Crystal, Symmetry, Case, Theory, Remark, Result
amorphous indium gallium oxide with an atomic In:Ga ratio of 2:1, -, "Ga atom (neighbours O at 1.83, 1.85 and 1.90 Å; H at 1.57 Å; nearest metal Ga at 3.04 Å; 1.57 Å from the defect) at an O vacancy holding one H (charge -1; as H on metal; the missing O was bonded to 2 In and 2 Ga; nearest metals In at 1.9 Å, Ga at 1.9 Å, Ga at 2.1 Å, In at 2.6 Å and Ga at 3.5 Å)", LAK ΔSCF on r2SCAN geometries, "not checked against measurements; a learned potential made the glass; metals trap two of the electrons, and in HSE06 such forms are almost never as stable as charge +1; without the cell's charged background, about 0.2 eV higher per unit of positive charge", XPS chemical shift ΔEb of the Ga 2p level relative to its mean in the defect-free film 0.13 eV
"F-doped amorphous Ga-Zn-O (one F_O, Ga:Zn = 5:1)", -, "in place of an O atom that was bonded to two Ga (1.90, 1.92 Å) and two Zn (2.01, 2.12 Å)", DD-PBE0, a learned potential made the glass; not checked against measurements; one site in one model; includes a lasting rearrangement of the glass, "ΔE for filling V_O with ½F2 (q = 0 → +1, EF = E_CBM, negative if favorable) -3.89 eV"
Cu at the Σ5 (310)[001] symmetric tilt grain boundary in bcc Ta, -, "substituting on the most open Ta site, one solute atom per 1.04 nm²", r²SCAN, this method missed its lab check, impurity segregation energy with respect to the substitutional position in bulk Ta (negative = attractive) 0.96 eV
gaseous SnMe3(OMe), -, name: methoxotrimethyltin, binary-encounter-Bethe (BEB) theory on G0W0 levels//ωB97X-D3(BJ), not checked against measurements, position of the maximum in the electron ionisation cross-section 72 eV
amorphous indium gallium oxide with an atomic In:Ga ratio of 1:5, -, "O atom (bonded to 1 In and 2 Ga at 1.83 to 2.12 Å), pristine, quenched model 4", r²SCAN, such values missed their lab check; a learned potential made the glass, C_Q (e²qQ/h) of ¹⁷O 5.22 MHz; asymmetry parameter of the nuclear quadrupole interaction 0.27
SiH4* dissociation to SiH3* + H* on N(CH3)2/Mo(110) with 2.7 N(CH3)2 species/nm², -, lateral cell area: 1.12 nm², r2SCAN+rVV10//rev-vdW-DF2, the same calculation in rev-vdW-DF2 missed its lab check on clean surfaces' barriers; an adsorbed state may be short-lived; it may split as it lands, energy barrier for the surface reaction from the adsorbed initial state 0.02 eV
monoclinic hafnium oxide, #14, "pair made of a La dopant on a Hf site and Li in an interstitial position, energetically preferred configuration in each charge state", HSE, the supercell may bias an open shell's anisotropy; not checked against measurements, "algebraically smallest eigenvalue of Pij, the elastic dipole tensor, in the +2 charge state with EF at the valence-band edge (positive if the crystal expands) 13.4 eV; middle eigenvalue of the elastic dipole tensor, charge state +2, EF at the valence band maximum (positive for lattice expansion) 21.5 eV; P1 in the +2 charge state for EF = Ev (elastic dipole principal values ordered P1 ≥ P2 ≥ P3, positive for dilatation of the crystal) 30.7 eV"
Pt(111) (clean surface), -, "O atom (bonded to H and C; donating an H bond to O) of intact adsorbed hexafluoroacetylacetone (enol), 0.94 nm⁻² coverage", RPBE ΔSCF on r2SCAN+rVV10 geometries, not checked against measurements, "core-level O 1s binding-energy shift (relative to O bonded to H and C in gaseous Hhfac, after adding the adsorbate-free surface's work function) -2.70 eV"
Al3Sc, Pm-3m, "L12 structure, under a constant hydrostatic tension of 2 GPa, in tension along [111], other stresses relaxed, stress and strain counted from the hydrostatic state", r²SCAN, -, Cauchy stress at 1% tensile strain 1.77 GPa; Cauchy stress at 2.5% tensile strain 4.14 GPa; Cauchy stress at 5% tensile strain 7.38 GPa; Cauchy stress at 7.5% tensile strain 9.87 GPa; Cauchy stress at 10% tensile strain 11.9 GPa; Cauchy stress at 12.5% tensile strain 13.3 GPa
tetragonal germanium dioxide, -, Ba dopant on a Ge site, DD-RSH-CAM, -, "nearest-neighbour Ba–O distance, charge state -2 2.25 Å; off-centre displacement of the Ba atom at charge -2 0.37 Å"
"a-Si2N2O (1.7 NH2 nm⁻², 3.4 OH nm⁻², 3.4 NH nm⁻²)", -, "etch step (*NH)(*O)Si(OH)2 + H2O(g) + H2O(g) → (*O)Si(OH)3 + *NH2 + H2O(g) (H2O breaking the Si-N back bond, with a second H2O as the proton's relay; once the site has reacted with 1 H2O), scission of the 1.71 Å bond at the Si with starting bonds Si-O 1.62, 1.63, 1.66 Å and Si-N 1.71 Å, in-plane cell area 1.18 nm²", r2SCAN+rVV10, "this method missed its lab check on barriers; a higher saddle may lie on the way; its edge-sharing tetrahedra may be unusually reactive; one patch of a glass that a learned potential made; one site of one small amorphous model; the surface is metastable, as it has a lower form", "activation barrier relative to the adsorbed reactants 2.11 eV; ΔETS vs. isolated reactants 0.52 eV; reverse barrier height measured from the adsorbed product state 0.47 eV; overall Ea (max. rise from any state to a later one, incl. desorption) 2.27 eV"
bixbyite indium oxide, #206, "pair made of H in an interstitial position and interstitial O, overall spin moment 1 μB when the defect charge is +2, 0 μB when it is +1, metastable arrangement when it is +1", HISS, "the pair isn't bound at some charges; the host also self-traps holes; such barriers missed their lab check, and real ones can be far lower", "classical hole-capture energy barrier from the crossing of the configuration-coordinate curves, initial charge +1 0.03 eV; Marcus barrier for hole capture in charge state +1 0.03 eV"